Simulation summary

At the r²SCAN + Landauer transport level, Si solute at the fcc Rh Σ3 (112)[11̄0] STGB (substitutional (Rh replaced), solute loading 2.83 atoms per nm²) (remark: this method missed its lab check on pure metals' clean boundaries; may not be converged) shows a ΔRA relative to the clean boundary of 0.109 fΩ m², an areal resistance of 0.476 fΩ m², an average reflection probability R of 52.4 % and an area-normalized Landauer conductance of 1.100 ×10¹⁵ S/m².

At the r²SCAN + Landauer transport level, C at the asymmetric 35.4° grain boundary (1 -4 1)/(-11 -4 5) (Σ27) in fcc Cu (lowest-energy configuration found, 4.92 solute atoms/nm²) (remark: this method missed its lab check on pure metals' clean boundaries; a lower structure may exist) shows a ΔRA relative to the clean boundary of 0.439 fΩ m², an areal resistance of 0.606 fΩ m², an average reflection probability R of 40.7 % and an area-normalized Landauer conductance of 0.6710 ×10¹⁵ S/m².